DFT results

crystal & case & theory & remark & result \\
\hline
pristine Ti(0001) & O atom (in C3H7O; bonded to C, and to 3 Ti of the surface) of reacted iPrOH (split into C3H7O (on Ti) and H (on Ti)), at a coverage of 0.84/nm² & r2SCAN+rVV10 & other products may be lower & bond length O-C 1.46 Å; shortest bond length O-Ti (to the surface) 2.00 Å; longest bond length O-Ti (to the surface) 2.15 Å; height above the adsorbate-free surface's top heavy atom 1.3 Å \\
pristine Pt(111) & O atom (bonded to C, and to Pt of the surface; accepting an H bond from O) of intact adsorbed acetylacetone (enol), at a coverage of 0.94/nm² & r2SCAN+rVV10 & - & bond length O-C 1.37 Å; bond length O-Pt (to the surface) 2.09 Å; hydrogen-bond length from H to its acceptor (accepted from O) 1.55 Å; height above the adsorbate-free surface's top heavy atom 2.0 Å \\